With r2SCAN+SOC, we obtain for the (100) surface of CsBi2F7 in Cmmm (14.5 Å film) (remark: doubtful: it includes the strain energy of another functional's geometry) a γ_surf of 0.27 J m-2.